DFT results

crystal	symmetry	case	functional	remark	result
SrNb4O6	P4/mmm	interstitial H	DFT-r2SCAN	-	single-atom hydrogen binding energy in the host 0.32 eV; volume change on inserting one H atom 1.0 Å^3; difference in total cell magnetic moment (with minus without one interstitial H atom) 0.00 μB
Ni10P6Sr	Pnma, orthorhombic	hydrogen interstitial	DFT-r2SCAN	-	single-atom hydrogen binding energy in the host -0.70 eV; volume change on inserting one H atom 2.4 Å^3; difference in total cell magnetic moment (with minus without one interstitial H atom) 0.00 μB
In2LaMg4	P42/mnm, tetragonal	hydrogen interstitial	DFT-r2SCAN	-	single-atom hydrogen binding energy in the host 0.31 eV; volume change on inserting one H atom 1.1 Å^3; difference in total cell magnetic moment (with minus without one interstitial H atom) 0.00 μB
Fe7InN2	Fm-3m, cubic	hydrogen interstitial	DFT-r2SCAN	-	single-atom hydrogen binding energy in the host -0.51 eV; volume change on inserting one H atom 0.6 Å^3
Ge4Hf5	Pnma, orthorhombic	hydrogen interstitial	DFT-r2SCAN	-	single-atom hydrogen binding energy in the host 0.14 eV; volume change on inserting one H atom 0.5 Å^3; difference in total cell magnetic moment (with minus without one interstitial H atom) 0.00 μB
CaIn2Bi	P4/mmm	interstitial H	r²SCAN+rVV10	-	single-atom hydrogen binding energy in the host -0.50 eV; volume change on inserting one H atom 5.8 Å^3; difference in total cell magnetic moment (with minus without one interstitial H atom) 0.00 μB
AlC3Ta4 MAX phase	-	hydrogen interstitial	DFT-PBEsol	-	single-atom hydrogen binding energy in the host -0.47 eV; volume change on inserting one H atom 0.8 Å^3; difference in total cell magnetic moment (with minus without one interstitial H atom) 0.00 μB
FeGa4	Im-3m	interstitial H	DFT-r2SCAN	-	single-atom hydrogen binding energy in the host -0.70 eV; volume change on inserting one H atom 3.3 Å^3; difference in total cell magnetic moment (with minus without one interstitial H atom) 0.92 μB
Pt6TaY	P4/mmm, tetragonal	hydrogen interstitial	DFT-r2SCAN	in a cell of 16 atoms	single-atom hydrogen binding energy in the host -0.99 eV; volume change on inserting one H atom 4.4 Å^3
Ni4ScSi	Cmmm, orthorhombic	hydrogen interstitial	DFT-r2SCAN	-	single-atom hydrogen binding energy in the host 0.11 eV; volume change on inserting one H atom 2.7 Å^3; difference in total cell magnetic moment (with minus without one interstitial H atom) 0.00 μB
BiIn3Te2	I4/mmm, tetragonal	hydrogen interstitial	r²SCAN+rVV10	-	single-atom hydrogen binding energy in the host -0.85 eV; volume change on inserting one H atom 10.7 Å^3; difference in total cell magnetic moment (with minus without one interstitial H atom) 0.00 μB
Ni2Tb2Zn	Immm, orthorhombic	hydrogen interstitial	DFT-r2SCAN	4f moments left out	single-atom hydrogen binding energy in the host 0.35 eV; volume change on inserting one H atom 3.3 Å^3; difference in total cell magnetic moment (with minus without one interstitial H atom) 0.00 μB